According to PBEsol at r2SCAN's lattice, a C–S defect pair (C(Si)–S(C)) in 4H-SiC (polytype 4H, total charge Q = +1, local symmetry Cs) has an average C–C bond length over 3 bonds to the defect C of 1.563 angstrom.